r2SCAN+rVV10 gives Nb(110) + 1.1 Br/nm² (adsorbed on the bare surface) (cell area 0.92 nm²) (remark: from a provisional projection) a mean ICOHP per Br-Nb bond, added Br with 4 Nb neighbors of -1.66 eV and a ⟨ICOBI⟩(Br–Nb), added Br, CN_Nb = 4 of 0.26.